amorphous ternary oxide containing gallium and zinc in a mole ratio of 5 to 1, O atom (bonded to 3 Ga; 3.53 Å from the defect) at an O vacancy (charge +2; the missing O was bonded to 3 Ga; nearest metals Ga at 1.9 Å, Ga at 2.2 Å, Ga at 2.3 Å, Ga at 3.0 Å and Ga at 3.5 Å)
functional: HSE06 on r²SCAN geometries
remark: such values missed their lab check; a learned potential made the glass
nuclear quadrupole coupling constant C_Q of ¹⁷O: 4.00 MHz